RPBE//rev-vdW-DF2 run on MoO(NH3)Cl2* rearrangement to MoO(HCl)(NH2)Cl* over Mo/N-terminated β-Mo2N(001) (remark: only an estimate, as no saddle converged) finished: activation energy from the adsorbed reactant = 1.98 eV
optB88-vdW//rev-vdW-DF2 run on reaction Ti(N(CH3)2)2(C2H4)Cl* → Ti(N(CH3)2)2Cl* + C2H4* on Al-terminated γ-TiAl(110) (remark: the same calculation in rev-vdW-DF2 missed its lab check; the program warned about an electronic state) finished: activation energy from the adsorbed reactant = 0.60 eV
r²SCAN+rVV10//rev-vdW-DF2 run on reaction Ni(cyclo[C(CHCH3)CHCHCHCH])(EtCp)* → Ni(EtCp)* + cyclo[C(CHCH3)CHCHCHCH]* on Ni/Si-terminated NiSi(111) (remark: the same calculation in rev-vdW-DF2 missed its lab check; the barrier may be far too high, as the path may not begin at the reactant's lowest pose) finished: activation energy from the adsorbed reactant = 0.67 eV
r²SCAN+rVV10//rev-vdW-DF2 run on surface step SiH2F2(ads) → SiH2F(ads) + F(ads) on CsCl-structured RuSi(110) with mixed Ru/Si termination (remark: the same calculation in rev-vdW-DF2 missed its lab check; it probably has a faster way to split) finished: activation energy from the adsorbed reactant = 1.32 eV, transition-state energy relative to the gas-phase reactant = -0.56 eV
optB88-vdW//rev-vdW-DF2 run on reaction Ru(cymene)(chd)* → Ru(chd)* + cymene* on Ru(10-15), chd: 1,3-cyclohexadiene, cymene: p-cymene (remark: the same calculation in rev-vdW-DF2 missed its lab check; the barrier may be far too high, as the path may not begin at the reactant's lowest pose) finished: activation energy from the adsorbed reactant = 1.04 eV, transition-state energy relative to the gas-phase reactant = -4.46 eV
rev-vdW-DF2 run on reaction Mo(C6H6)2* → Mo(cyclo[CCHCHCHCHCH])(C6H6)* + H* on Mo(110) precovered with 4.6 H per nm², 1.75 nm² surface supercell (remark: this method missed its lab check on clean surfaces' barriers) finished: activation energy from the adsorbed reactant = 0.76 eV, transition-state energy relative to that on the clean surface, both referenced to the gas phase = 0.16 eV
r²SCAN+rVV10//rev-vdW-DF2 run on dissociation of SiF3I* into SiF2I* and F* on Si-terminated hexagonal MoSi2(10-11) (remark: the same calculation in rev-vdW-DF2 missed its lab check; a lower path, on which other bonds change too, may exist; further bonds break past the saddle) finished: activation energy from the adsorbed reactant = 1.14 eV, transition-state energy relative to the gas-phase reactant = 0.76 eV
rev-vdW-DF2 run on AlHCl2* → AlCl2* + H* on the Al-terminated Al3Ta(110) surface (remark: this method missed its lab check; the top lies below the separated reactants or products) finished: activation energy from the adsorbed reactant = 0.54 eV, transition-state energy relative to the gas-phase reactant = -1.64 eV
optB88-vdW//rev-vdW-DF2 run on the reaction CH3CH(CH3)CH3* → CH3C(CH3)CH3* + H* on Al-terminated RuAl(100) (remark: the same calculation in rev-vdW-DF2 missed its lab check) finished: activation energy from the adsorbed reactant = 1.65 eV, transition-state energy relative to the gas-phase reactant = 1.20 eV
RPBE//rev-vdW-DF2 run on AlH2(Me-amd)* → AlH2* + Me-amd* over Rh(111), Me-amd: N,N'-dimethylacetamidinate (remark: a bond is so stretched that an adsorbate may be little more than its pieces) finished: activation energy from the adsorbed reactant = 1.50 eV
rev-vdW-DF2 run on the reaction CH3C(O)O* → CH2C(O)O* + H* on Cu(111) (remark: this method missed its lab check) finished: activation energy from the adsorbed reactant = 1.88 eV
rev-vdW-DF2 run on dissociation of adsorbed HCHO into adsorbed CH2 and O on W(110) (remark: this method missed its lab check) finished: activation energy from the adsorbed reactant = 0.31 eV, transition-state energy relative to the gas-phase reactant = -2.17 eV
optB88-vdW//rev-vdW-DF2 run on CH2C* → CH2* + C* on Si-terminated TiSi2(111) in the C54 structure (remark: the same calculation in rev-vdW-DF2 missed its lab check) finished: activation energy from the adsorbed reactant = 1.26 eV
rev-vdW-DF2 run on reaction TaCp(CO)2* → TaCp(CO)* + CO* on Si-terminated TaSi2(10-12) (remark: this method missed its lab check; the surface itself rearranges; the barrier may be too low, as DFT didn't follow the whole path) finished: activation energy from the adsorbed reactant = 0.60 eV
RPBE//rev-vdW-DF2 run on dissociation of adsorbed HCHO into adsorbed HCO and H on Co(0001) finished: activation energy from the adsorbed reactant = 0.23 eV, transition-state energy relative to the gas-phase reactant = -0.02 eV
rev-vdW-DF2 run on reaction Ti(CH3CH(CH3)O)N* → Ti(CH3CH(CH3)O)* + N* on N/Ti-terminated TiN(100) (remark: this method missed its lab check) finished: activation energy from the adsorbed reactant = 3.26 eV
rev-vdW-DF2 run on the reaction CO2* → CO* + O* on Al-terminated θ-CuAl2(001) (remark: this method missed its lab check; the surface itself rearranges; the saddle is mainly another motion than the bond's breaking) finished: activation energy from the adsorbed reactant = 0.45 eV, transition-state energy relative to the gas-phase reactant = -0.98 eV
r²SCAN+rVV10//rev-vdW-DF2 run on CH3CHCH3* → CH3CCH3* + H* on the Si-terminated NiSi2(111) surface (remark: the same calculation in rev-vdW-DF2 missed its lab check) finished: activation energy from the adsorbed reactant = 1.88 eV
r²SCAN+rVV10//rev-vdW-DF2 run on SiClF* -> SiF* + Cl* on δ-Ni2Si(100) with Ni termination, in the b < a < c setting (remark: the same calculation in rev-vdW-DF2 missed its lab check) finished: activation energy from the adsorbed reactant = 0.24 eV
RPBE//rev-vdW-DF2 run on splitting of surface-bound CH2N into surface-bound CH2 and one nitrogen adatom on the hafnium/nitrogen-terminated (100) face of HfN (remark: the program warned about an electronic state) finished: activation energy from the adsorbed reactant = 1.97 eV
r²SCAN+rVV10//rev-vdW-DF2 run on decomposition of Al(CH3CH(CH2)CH3)2Cl* to Al(CH3CH(CH2)CH3)Cl* and CH3CH(CH2)CH3* on the Al/Ir-terminated (110) surface of IrAl (remark: the same calculation in rev-vdW-DF2 missed its lab check; an adsorbate has partly split) finished: activation energy from the adsorbed reactant = 0.59 eV
RPBE//rev-vdW-DF2 run on surface reaction SiH3CH2CHCH2(a) → CH2CHCH2(a) + SiH3(a) over Si-terminated PtSi(011) (axes b < a < c) finished: activation energy from the adsorbed reactant = 1.07 eV, transition-state energy relative to the gas-phase reactant = 0.27 eV
rev-vdW-DF2 run on CHCHCCH(a) → CHCHCC(a) + H(a) on CoSi2(110)-Co/Si (remark: this method missed its lab check) finished: activation energy from the adsorbed reactant = 1.75 eV
optB88-vdW//rev-vdW-DF2 run on the reaction SiH2CH3* → CH3* + SiH2* on Sc/Si-terminated ScSi(010) (axes c < a < b) (remark: the same calculation in rev-vdW-DF2 missed its lab check; the program warned about an electronic state) finished: activation energy from the adsorbed reactant = 0.76 eV
optB88-vdW//rev-vdW-DF2 run on SiIN(C(CH3)(NCH3))(CH3)(a) fragmentation to SiN(C(CH3)(NCH3))(CH3)(a) + I(a) on (011)-oriented IrSi with a terminating layer of Si (axes chosen so that b < a < c) (remark: the same calculation in rev-vdW-DF2 missed its lab check) finished: activation energy from the adsorbed reactant = 0.41 eV
rev-vdW-DF2 run on the reaction Ni(Cp)* → Ni* + (Cp)* on Al/Ni-terminated NiAl(110) precovered with 2.4 Ni(Cp) per nm², 1.64 nm² cell (remark: this method missed its lab check on clean surfaces' barriers; the barrier may be too high, as the path starts above the reactants' lowest state; the saddle has no imaginary mode on a rigid slab; a lower path may have been missed; DFT didn't follow the whole path) finished: activation energy from the adsorbed reactant = 1.45 eV, ETS − E(separately adsorbed products) = 0.71 eV
RPBE//rev-vdW-DF2 run on the reaction Al(C2H5)2(acac)* → Al(C2H5)2* + acac* on Al/Sc-terminated Al3Sc(111), acac: acetylacetonate (remark: DFT didn't follow the whole path; the reactant is unbound in this method, so this means little) finished: activation energy from the adsorbed reactant = 0.40 eV
rev-vdW-DF2 run on dissociation of adsorbed CHCO into adsorbed CHC and O on Ir(111) (remark: this method missed its lab check) finished: activation energy from the adsorbed reactant = 1.98 eV
rev-vdW-DF2 run on reaction cyclo[CH2CH2CHCHCH]* → CpH* + H* on Si-terminated MnP-type RhSi(011) (axes b < a < c) (remark: this method missed its lab check) finished: activation energy from the adsorbed reactant = 0.86 eV
RPBE//rev-vdW-DF2 run on the reaction C2H5* → CH3CH* + H* on Si-terminated TiSi(210) (axes b < c < a) (remark: the barrier may be too low, as DFT didn't follow the whole path) finished: activation energy from the adsorbed reactant = 0.93 eV